When the gas-phase dissociative electron attachment e⁻ + MoCl3(NEtMe) → MoCl3 + NEtMe⁻ is calculated with PBE0-D3(BJ)//ωB97X-D3(BJ) (remark: not checked against measurements), the thermochemical onset at 0 K is 2.34 eV.
We ran B2GP-PLYP-D3(BJ)//ωB97X-D3(BJ) on the gas-phase dissociative electron attachment e⁻ + HfCp(OH)2 → Hf(OH)2 + Cp⁻ (remark: not checked against measurements) and found that its thermochemical onset at 0 K is 2.49 eV.
When the gas-phase dissociative electron attachment e⁻ + GeF4(SMe2) → GeF4⁻ + Me2S is calculated with ωB97M-V//ωB97X-D3(BJ) (remark: not checked against measurements), the thermochemical onset at 0 K is -1.03 eV.
We ran B2GP-PLYP-D3(BJ)//ωB97X-D3(BJ) on the gas-phase dissociative ionization e⁻ + SnH(NMe2)2 → SnH(NMe2)⁺ + NMe2 + 2 e⁻ (remark: not checked against measurements) and found that its thermochemical onset at 0 K is 8.74 eV.
We ran CCSD(T)//ωB97X-D3(BJ) on the gas-phase dissociative electron attachment e⁻ + SiH2Cl2 → SiH2Cl⁻ + Cl (remark: not checked against measurements) and found that its thermochemical onset at 0 K is 2.86 eV.
When the gas-phase ion-pair formation e⁻ + chd → C6H7⁺ (SMILES [CH]1C=CC=CC1) + H⁻ + e⁻ (parent molecule: 1,3-cyclohexadiene) is calculated with r2SCAN-D4//ωB97X-D3(BJ) (remark: not checked against measurements), the thermochemical onset at 0 K is 8.98 eV.
When gas-phase ion-pair production with cation rearrangement (e⁻ + MoO2HCl → Mo(O)HCl⁺ + O⁻ + e⁻) is calculated with PBE0-D3(BJ)//ωB97X-D3(BJ) (remark: not checked against measurements), the thermochemical onset at 0 K is 13.12 eV.
When the gas-phase ion-pair formation e⁻ + InMe(OH2) → In(OH2)⁺ + CH3⁻ + e⁻ is calculated with ωB97M-V//ωB97X-D3(BJ) (remark: not checked against measurements), the thermochemical onset at 0 K is 7.30 eV.
We ran ωB97M-V//ωB97X-D3(BJ) on the gas-phase EI fragmentation pathway SiFClBr + e⁻ → SiClBr + F⁺ + 2e⁻ (remark: not checked against measurements) and found that its thermochemical onset at 0 K is 21.92 eV.
When the gas-phase ion-pair formation e⁻ + InMe2(OAc) → InMe2⁺ + OAc⁻ + e⁻ is calculated with B2GP-PLYP-D3(BJ)//ωB97X-D3(BJ) (remark: not checked against measurements), the thermochemical onset at 0 K is 7.19 eV.
When electron-impact ion-pair formation from gas-phase MoClBr giving MoBr⁺ and Cl⁻ is calculated with PBE0-D3(BJ)//ωB97X-D3(BJ) (remark: not checked against measurements), the thermochemical onset at 0 K is 8.43 eV.
We ran CCSD(T)//ωB97X-D3(BJ) on electron-impact dissociative attachment of Hf(O)H gas forming HfH and O⁻ (remark: not checked against measurements) and found that its thermochemical onset at 0 K is 6.33 eV.